{"compound": "InGaZnO₄ in a low-density amorphous state at 5.53 g/cm³", "system": "Zn atom (bonded to 4 O at 1.94 to 2.02 Å) (the lower in coupling of 2 such), defect-free, quenched sample 7", "method": "LAK on r2SCAN geometries", "remark": "such values missed their lab check; a learned potential made the glass", "QCC C_Q for Zn-67 [MHz]": 13.7}